Simulation summary

DFT (PBEsol) gives IrRuSe4 (space group P21/c, No. 14) a formation energy referenced to the Pa-3 phases of RuSe2 and IrSe2 of -3.451 meV atom⁻¹.